{"compound": "Pb3NdAlTi3O12", "space_group": "R3c", "method": "r2SCAN", "ΔEf [eV/atom]": -2.76}
{"compound": "Tl2Mg12Zn12Te13Se13(0001) slab", "space_group": "R3", "method": "r2SCAN", "remark": "perhaps lowered by a distortion", "surface energy γ [J/m2]": 0.49}
{"compound": "Ba2Sr(O2)3", "space_group": "I4/mmm", "method": "r²SCAN+rVV10", "net magnetization [μB per atom]": 0.00}
{"compound": "CuGeO3(001) slab", "space_group": "C2/m", "method": "r²SCAN+U+rVV10", "VBM depth below vacuum [eV]": 7.17}